We ran r2SCAN+rVV10 on rev-vdW-DF2 geometries on an ordered monolayer of the phosphonic acid C10H6F17O3P (R-PO(OH)2 → RPO3H* + H*, R = 1H,1H,2H,2H-perfluorodecyl, H* on a surface anion) on pristine α-Al2O3(0001) (remark: not checked against measurements; a small difference, which magnifies errors; at one density or more, protons moved, so the layer isn't quite the equation's product; at one density or more, includes a rearrangement of the surface) and found that its reaction energy per added molecule (on going from 2.04 to 2.56 per nm², negative if favourable) is -6.7 eV and its reaction energy per added molecule (on going from 2.56 to 3.41 per nm², negative if favourable) is -2.3 eV.
We ran r2SCAN+rVV10 on an inhibitor layer of isopropanol (bound by iPrOH → C3H7O* + ½ H2) on W(110) (clean surface) (1.48 nm² supercell) (remark: this method missed its lab check on layers' densities and losses) and found that its reaction energy per added molecule (from 4 to 4.7 per nm²) is -0.60 eV.
When an inhibitor layer of butanethiol (bound by BuSH + OH* → C4H9S* + H2O) on model Ru native oxide: disordered RuO2 overlayer on Ru(0001), 3.8 OH per nm² (1.57 nm² supercell) is calculated with r2SCAN+rVV10 (remark: this method missed its lab check on layers' densities and losses; its electronic state is in doubt; one patch of a glass that a learned potential made; sensitive to the site), the reaction energy per added molecule (from 1.9 to 2.5 per nm²) is -0.92 eV, the reaction energy per added molecule (from 2.5 to 3.2 per nm²) is -1.27 eV and the reaction energy per added molecule (from 3.2 to 3.8 per nm²) is -0.87 eV.
When an inhibitor layer of trimethylamine (bound by NMe3 → C3H8N* + ½ H2) on bare Ru(0001) (1.57 nm² cell) is calculated with r2SCAN+rVV10 (remark: this method missed its lab check on layers' densities and losses), the reaction energy per added molecule (from 0 to 0.6 per nm²) is -1.31 eV, the reaction energy per added molecule (from 0.6 to 1.3 per nm²) is -1.17 eV, the reaction energy per added molecule (from 1.3 to 1.9 per nm²) is -1.05 eV, the reaction energy per added molecule (from 1.9 to 2.5 per nm²) is -0.86 eV, the reaction energy per added molecule (from 2.5 to 3.2 per nm²) is -0.38 eV and the reaction energy per added molecule (from 3.2 to 3.8 per nm²) is 0.47 eV.
We ran optB88-vdW on rev-vdW-DF2 geometries on an ordered monolayer of the thiol C4H10S (R-SH → RS* + ½ H2, R = butyl) on bare Cu(100) (remark: not checked against measurements; without the metal adatoms that real thiolates bind; a small difference, which magnifies errors) and found that its reaction energy per added molecule (on going from 3.94 to 4.51 per nm², negative if favourable) is -1.9 eV and its reaction energy per added molecule (on going from 4.51 to 5.26 per nm², negative if favourable) is -1.4 eV.
When an inhibitor layer of trimethoxy(propyl)silane (bound by Si(nPr)(OMe)3 + H* → SiC5H13O2* + CH4O) on amorphous WO3, OH coverage 4.1 nm⁻² (native WOx model) (1.46 nm² supercell) is calculated with optB88-vdW//r2SCAN+rVV10 (remark: r2SCAN+rVV10 missed its lab check on layers' densities and losses; one patch of a glass that a learned potential made), the reaction energy per added molecule (from 0 to 0.7 per nm²) is -1.08 eV, the reaction energy per added molecule (from 0.7 to 1.4 per nm²) is -0.80 eV, the reaction energy per added molecule (from 1.4 to 2 per nm²) is -0.91 eV and the reaction energy per added molecule (from 2 to 2.7 per nm²) is 0.11 eV.
When an inhibitor layer of butylphosphonic acid (bound by BuPO3H2 + OH* → PC4H10O3* + H2O) on a-Ta2O5 (4.7 OH/nm²) (1.27 nm² supercell) is calculated with HSE06-D3(BJ)//r2SCAN+rVV10 (remark: r2SCAN+rVV10 missed its lab check on layers' densities and losses; one patch of a glass that a learned potential made; sensitive to the site; the slab has a lower form), the reaction energy per added molecule (from 0 to 0.8 per nm²) is -1.72 eV, the reaction energy per added molecule (from 0.8 to 1.6 per nm²) is -1.48 eV, the reaction energy per added molecule (from 1.6 to 2.4 per nm²) is -1.43 eV, the reaction energy per added molecule (from 2.4 to 3.1 per nm²) is -1.03 eV, the reaction energy per added molecule (from 3.1 to 3.9 per nm²) is -1.45 eV and the reaction energy per added molecule (from 3.9 to 4.7 per nm²) is -0.86 eV.
We ran BEEF-vdW on rev-vdW-DF2 geometries on an ordered monolayer of the thiol C12H10S (R-SH → RS* + H*, R = biphenyl-4-yl, H* on a surface anion) on bare Cu2O(111) (remark: not checked against measurements; a non-stoichiometric surface may be more stable; a small difference, which magnifies errors; at one density or more, the molecules pull a cation off the surface, and may etch it; at one density or more, includes a rearrangement of the surface) and found that its reaction energy per added molecule (on going from 3.23 to 4.84 per nm², negative if favourable) is -0.7 eV.
When an ordered monolayer of the phosphonic acid C8H19O3P (R-PO(OH)2 → RPO3H* + ½ H2, R = octyl) on bare TiN(100) is calculated with rev-vdW-DF2 (remark: not checked against measurements; a small difference, which magnifies errors), the reaction energy per added molecule (on going from 3.20 to 3.74 per nm², negative if favourable) is -4.0 eV and the reaction energy per added molecule (on going from 3.74 to 4.48 per nm², negative if favourable) is -3.7 eV.
We ran rev-vdW-DF2 on an ordered monolayer of the thiol C4H10S (R-SH → RS* + H*, R = butyl, H* on a surface anion) on bare m-ZrO2(-111) surface (remark: not checked against measurements; a small difference, which magnifies errors; at one density or more, protons moved, so the layer isn't quite the equation's product) and found that its reaction energy per added molecule (on going from 2.25 to 4.51 per nm², negative if favourable) is -0.9 eV.
We ran r2SCAN+rVV10 on rev-vdW-DF2 geometries on an ordered monolayer of the alkyne C10H18 (R-C≡CH → RCC* + ½ H2, R = octyl) on bare Co(0001) (remark: not checked against measurements; a small difference, which magnifies errors) and found that its reaction energy per added molecule (on going from 3.81 to 4.76 per nm², negative if favourable) is -2.5 eV and its reaction energy per added molecule (on going from 4.76 to 5.44 per nm², negative if favourable) is -2.1 eV.
When an inhibitor layer of butanethiol (bound by BuSH → C4H9S* + ½ H2) on Pt(111) (clean surface) (1.67 nm² supercell) is calculated with r2SCAN+rVV10 (remark: this method missed its lab check on layers' densities and losses), the reaction energy per added molecule (from 0 to 0.6 per nm²) is -2.19 eV, the reaction energy per added molecule (from 0.6 to 1.2 per nm²) is -2.36 eV, the reaction energy per added molecule (from 1.2 to 1.8 per nm²) is -1.92 eV, the reaction energy per added molecule (from 1.8 to 2.4 per nm²) is -2.02 eV, the reaction energy per added molecule (from 2.4 to 3.6 per nm²) is -1.66 eV and the reaction energy per added molecule (from 3.6 to 4.2 per nm²) is -1.78 eV.
We ran optB88-vdW//r2SCAN+rVV10 on an inhibitor layer of 3-hexyne (bound by hexyne + H* → C6H11*) on amorphous MoO3 with 4.1 OH per nm² (a model of molybdenum's native oxide) (1.46 nm² cell) (remark: r2SCAN+rVV10 missed its lab check on layers' densities and losses; one patch of a glass that a learned potential made) and found that its reaction energy per added molecule (from 0 to 0.7 per nm²) is -2.07 eV, its reaction energy per added molecule (from 0.7 to 1.4 per nm²) is -1.76 eV, its reaction energy per added molecule (from 1.4 to 2 per nm²) is -1.83 eV, its reaction energy per added molecule (from 2 to 2.7 per nm²) is -1.76 eV and its reaction energy per added molecule (from 2.7 to 3.4 per nm²) is -0.98 eV.
When an inhibitor layer of 2,2,6,6-tetramethyl-3,5-heptanedione (enol) (bound by Hthd → C11H19O2* + ½ H2) on Mo(110) (clean surface) (1.54 nm² supercell) is calculated with optB88-vdW//r2SCAN+rVV10 (remark: r2SCAN+rVV10 missed its lab check on layers' densities and losses), the reaction energy per added molecule (from 0 to 0.7 per nm²) is -3.49 eV, the reaction energy per added molecule (from 0.7 to 1.3 per nm²) is -3.58 eV and the reaction energy per added molecule (from 1.3 to 2 per nm²) is -1.79 eV.
When an inhibitor layer of methoxytrimethylsilane (bound by SiMe3(OMe) + H* → SiC3H9* + CH4O) on methyl-terminated amorphous SiO2 with residual OH (2.8 Si-CH3 and 1.4 OH per nm²), a model of SiOCH (1.45 nm² supercell) is calculated with HSE06-D3(BJ)//r2SCAN+rVV10 (remark: r2SCAN+rVV10 missed its lab check on layers' densities and losses; another form might fill its gaps; one patch of a glass that a learned potential made; the slab may have a lower form; this layer may not form), the reaction energy per added molecule (from 0 to 0.7 per nm²) is -0.59 eV and the reaction energy per added molecule (from 0.7 to 1.4 per nm²) is 0.71 eV.
We ran r2SCAN+rVV10 on rev-vdW-DF2 geometries on an ordered monolayer of the thiol C10H5F17S (R-SH → RS* + ½ H2, R = 1H,1H,2H,2H-perfluorodecyl) on adsorbate-free Ag(111) surface (remark: not checked against measurements; without the metal adatoms that real thiolates bind; a small difference, which magnifies errors) and found that its reaction energy per added molecule (on going from 2.32 to 2.78 per nm², negative if favourable) is -1.9 eV and its reaction energy per added molecule (on going from 2.78 to 3.47 per nm², negative if favourable) is -1.7 eV.
We ran optB88-vdW//r2SCAN+rVV10 on an inhibitor layer of aniline (bound by aniline → C6H6N* + ½ H2) on bare NiAl(110) slab (0.92 nm² supercell) (remark: r2SCAN+rVV10 missed its lab check on layers' densities and losses) and found that its reaction energy per added molecule (from 0 to 1.1 per nm²) is -0.57 eV, its reaction energy per added molecule (from 1.1 to 2.2 per nm²) is -0.77 eV, its reaction energy per added molecule (from 2.2 to 3.2 per nm²) is -0.80 eV, its reaction energy per added molecule (from 3.2 to 4.3 per nm²) is -0.86 eV and its reaction energy per added molecule (from 4.3 to 5.4 per nm²) is 0.53 eV.
We ran rev-vdW-DF2 on an ordered monolayer of the phosphonic acid C11H25O4P (R-PO(OH)2 → RPO3H* + H*, R = 11-hydroxyundecyl, H* on a surface anion) on bare m-HfO2(-111) surface (remark: not checked against measurements; a small difference, which magnifies errors; at one density or more, a proton has passed between the heads, so the equation gives their average form; at one density or more, protons moved, so the layer isn't quite the equation's product) and found that its reaction energy per added molecule (on going from 2.29 to 4.58 per nm², negative if favourable) is -2.8 eV.
We ran rev-vdW-DF2//r2SCAN+rVV10 on an inhibitor layer of pivalic acid (bound by tBuCOOH + NH2* → C5H9O2* + NH3) on amorphous Si3N4 with 4.3 NH2 and 4.3 NH per nm² (1.16 nm² cell) (remark: r2SCAN+rVV10 missed its lab check on layers' densities and losses; one patch of a glass that a learned potential made; the slab has a lower form) and found that its reaction energy per added molecule (from 0 to 0.9 per nm²) is -0.80 eV, its reaction energy per added molecule (from 0.9 to 1.7 per nm²) is -0.66 eV, its reaction energy per added molecule (from 1.7 to 2.6 per nm²) is -0.55 eV, its reaction energy per added molecule (from 2.6 to 3.4 per nm²) is -0.19 eV and its reaction energy per added molecule (from 3.4 to 4.3 per nm²) is 2.64 eV.
When an ordered monolayer of the carboxylic acid C13H10O2 (R-COOH → RCOO* + H*, R = biphenyl-4-yl, H* on a surface anion) on bare (101) surface of anatase TiO2 is calculated with rev-vdW-DF2 (remark: not checked against measurements; a small difference, which magnifies errors; at one density or more, protons moved, so the layer isn't quite the equation's product), the reaction energy per added molecule (on going from 2.58 to 3.45 per nm², negative if favourable) is -2.1 eV and the reaction energy per added molecule (on going from 3.45 to 5.17 per nm², negative if favourable) is -0.6 eV.
We ran optB88-vdW on rev-vdW-DF2 geometries on an ordered monolayer of the thiol C8H18S (R-SH → RS* + ½ H2, R = octyl) on adsorbate-free Au(111) surface (remark: not checked against measurements; without the metal adatoms that real thiolates bind; without the herringbone reconstruction; a small difference, which magnifies errors) and found that its reaction energy per added molecule (on going from 3.92 to 4.58 per nm², negative if favourable) is -1.6 eV and its reaction energy per added molecule (on going from 4.58 to 5.49 per nm², negative if favourable) is -0.4 eV.
We ran r2SCAN+rVV10 on an inhibitor layer of (dimethylamino)trimethylsilane (bound by SiMe3(NMe2) + H* → SiC3H9* + C2H7N) on wz-CoO(0001) with 5.7 bridging OH nm⁻², as a model of the native oxide on cobalt (1.40 nm² supercell) (remark: this method missed its lab check on layers' densities and losses; this layer may not form) and found that its reaction energy per added molecule (from 0 to 0.7 per nm²) is -0.92 eV, its reaction energy per added molecule (from 0.7 to 1.4 per nm²) is -0.96 eV, its reaction energy per added molecule (from 1.4 to 2.1 per nm²) is -1.13 eV, its reaction energy per added molecule (from 2.1 to 2.8 per nm²) is -1.24 eV and its reaction energy per added molecule (from 2.8 to 3.6 per nm²) is 1.03 eV.
We ran r2SCAN+rVV10 on rev-vdW-DF2 geometries on an ordered monolayer of the alkene C12H7F17 (Si-H* + R-CH=CH2 → Si-CH2CH2R*, R = 1H,1H,2H,2H-perfluorodecyl) on (100)-oriented silicon (2x1 reconstruction, each dimer atom passivated by one hydrogen atom) (remark: not checked against measurements; a small difference, which magnifies errors) and found that its reaction energy per added molecule (on going from 2.26 to 3.38 per nm², negative if favourable) is -2.5 eV.